formula & symmetry & functional & result \\
\hline
tetragonal CrNi9Ge2 & P4/mmm, tetragonal & r2SCAN & states at the Fermi level per eV per atom of its element (Cr 3d) 0.97; states at the Fermi level per eV per atom of its element (Ni 3d) 0.69; states at the Fermi level per eV per atom of its element (Ge 4s) 0.023; states at the Fermi level per eV per atom of its element (Ge 4p) 0.14 \\
Ni4Pd3Pt2 & C2/m & r2SCAN & states at the Fermi level per eV per atom of its element (Ni 3d) 1.06; states at the Fermi level per eV per atom of its element (Pd 4d) 0.50; states at the Fermi level per eV per atom of its element (Pt 5d) 0.46 \\
monoclinic CaLaRu2Si4 & Pm, monoclinic & r2SCAN & states at the Fermi level per eV per atom of its element (Ca 3d) 0.24; states at the Fermi level per eV per atom of its element (La 5d) 0.45; states at the Fermi level per eV per atom of its element (La 4f) 0.063; states at the Fermi level per eV per atom of its element (Ru 4d) 0.44; states at the Fermi level per eV per atom of its element (Si 3p) 0.18 \\
SrAg3Ge2 & C2/m & r2SCAN & states at the Fermi level per eV per atom of its element (Sr 4d) 0.45; states at the Fermi level per eV per atom of its element (Ag 4d) 0.11; states at the Fermi level per eV per atom of its element (Ge 4s) 0.037; states at the Fermi level per eV per atom of its element (Ge 4p) 0.83 \\
orthorhombic Sc3MgAu2 & Pmc21, orthorhombic & r2SCAN & states at the Fermi level per eV per atom of its element (Sc 3d) 0.85; states at the Fermi level per eV per atom of its element (Au 5d) 0.054 \\
LaRh2As2 & C2/m & r2SCAN & states at the Fermi level per eV per atom of its element (La 5d) 0.58; states at the Fermi level per eV per atom of its element (La 4f) 0.083; states at the Fermi level per eV per atom of its element (Rh 4d) 0.40; states at the Fermi level per eV per atom of its element (As 4s) 0.032; states at the Fermi level per eV per atom of its element (As 4p) 0.24 \\
Ni3Rh3Ga2 & Pmmm & r2SCAN & states at the Fermi level per eV per atom of its element (Ni 3d) 1.00; states at the Fermi level per eV per atom of its element (Rh 4d) 0.63; states at the Fermi level per eV per atom of its element (Ga 4s) 0.024; states at the Fermi level per eV per atom of its element (Ga 4p) 0.091 \\
trigonal MgTiPt & P-3m1, trigonal & r2SCAN & states at the Fermi level per eV per atom of its element (Ti 3d) 1.00; states at the Fermi level per eV per atom of its element (Pt 5d) 0.14 \\
tetragonal ScCoAs2 & P4/nmm, tetragonal & r2SCAN & states at the Fermi level per eV per atom of its element (Sc 3d) 0.62; states at the Fermi level per eV per atom of its element (Co 3d) 0.85; states at the Fermi level per eV per atom of its element (As 4s) 0.026; states at the Fermi level per eV per atom of its element (As 4p) 0.29 \\
Ti2MnGa2 & P4/mbm & r2SCAN & states at the Fermi level per eV per atom of its element (Ti 3d) 1.27; states at the Fermi level per eV per atom of its element (Mn 3d) 0.86; states at the Fermi level per eV per atom of its element (Ga 4s) 0.018; states at the Fermi level per eV per atom of its element (Ga 4p) 0.14 \\
orthorhombic YRhIn & Pnma, orthorhombic & r2SCAN & states at the Fermi level per eV per atom of its element (Y 4d) 0.52; states at the Fermi level per eV per atom of its element (Rh 4d) 0.38; states at the Fermi level per eV per atom of its element (In 5s) 0.047; states at the Fermi level per eV per atom of its element (In 5p) 0.44 \\
MnNi3 & Cmmm & r2SCAN & states at the Fermi level per eV per atom of its element (Mn 3d) 0.24; states at the Fermi level per eV per atom of its element (Ni 3d) 0.70 \\
monoclinic Cs2CePa2Se6 & C2/m, monoclinic & r2SCAN+rVV10 & states at the Fermi level per eV per atom of its element (Ce 5d) 0.18; states at the Fermi level per eV per atom of its element (Ce 4f) 0.79; states at the Fermi level per eV per atom of its element (Pa 6d) 0.40; states at the Fermi level per eV per atom of its element (Pa 5f) 1.03; states at the Fermi level per eV per atom of its element (Se 4p) 0.028 \\
Y4SiCSb & Cmcm & r2SCAN & states at the Fermi level per eV per atom of its element (Y 4d) 0.84; states at the Fermi level per eV per atom of its element (Si 3p) 0.10; states at the Fermi level per eV per atom of its element (C 2p) 0.081; states at the Fermi level per eV per atom of its element (Sb 5s) 0.008; states at the Fermi level per eV per atom of its element (Sb 5p) 0.053 \\
Ca3Co2Ge4 & C2/m & r2SCAN & states at the Fermi level per eV per atom of its element (Ca 3d) 0.28; states at the Fermi level per eV per atom of its element (Co 3d) 0.88; states at the Fermi level per eV per atom of its element (Ge 4s) 0.031; states at the Fermi level per eV per atom of its element (Ge 4p) 0.30 \\
orthorhombic dimanganese arsenide (Mn2As) & Pnma, orthorhombic & r2SCAN & states at the Fermi level per eV per atom of its element (Mn 3d) 0.36; states at the Fermi level per eV per atom of its element (As 4s) 0.005; states at the Fermi level per eV per atom of its element (As 4p) 0.049 \\
rhombohedral ScZr2Fe9 & R-3m, rhombohedral & r2SCAN & states at the Fermi level per eV per atom of its element (Sc 3d) 0.39; states at the Fermi level per eV per atom of its element (Zr 4d) 0.41; states at the Fermi level per eV per atom of its element (Fe 3d) 0.39 \\
triclinic Ga7Al3 & P-1, triclinic & r2SCAN & states at the Fermi level per eV per atom of its element (Ga 4s) 0.093; states at the Fermi level per eV per atom of its element (Ga 4p) 0.23; states at the Fermi level per eV per atom of its element (Al 3p) 0.18 \\
hexagonal YNi3Ga2 & P-62m, hexagonal & r2SCAN & states at the Fermi level per eV per atom of its element (Y 4d) 0.61; states at the Fermi level per eV per atom of its element (Ni 3d) 0.58; states at the Fermi level per eV per atom of its element (Ga 4s) 0.044; states at the Fermi level per eV per atom of its element (Ga 4p) 0.41 \\
β-brass (CuZn) & Pm-3m & r2SCAN & states at the Fermi level per eV per atom of its element (Cu 3d) 0.068; states at the Fermi level per eV per atom of its element (Zn 3d) 0.007 \\
monoclinic Ca2PdSi2 & C2/m, monoclinic & r2SCAN & states at the Fermi level per eV per atom of its element (Ca 3d) 0.29; states at the Fermi level per eV per atom of its element (Pd 4d) 0.24; states at the Fermi level per eV per atom of its element (Si 3p) 0.48 \\
orthorhombic PrPtSn & Pnma, orthorhombic & r2SCAN & states at the Fermi level per eV per atom of its element (Pr 5d) 0.64; states at the Fermi level per eV per atom of its element (Pt 5d) 0.26; states at the Fermi level per eV per atom of its element (Sn 5s) 0.035; states at the Fermi level per eV per atom of its element (Sn 5p) 0.48 \\
tetragonal ScTi2InN & P4/mmm, tetragonal & r2SCAN & states at the Fermi level per eV per atom of its element (Sc 3d) 0.46; states at the Fermi level per eV per atom of its element (Ti 3d) 0.92; states at the Fermi level per eV per atom of its element (In 5s) 0.006; states at the Fermi level per eV per atom of its element (In 5p) 0.068; states at the Fermi level per eV per atom of its element (N 2p) 0.057 \\
MnCu4Zn3 & R-3m & r2SCAN & states at the Fermi level per eV per atom of its element (Mn 3d) 0.62; states at the Fermi level per eV per atom of its element (Cu 3d) 0.084; states at the Fermi level per eV per atom of its element (Zn 3d) 0.009 \\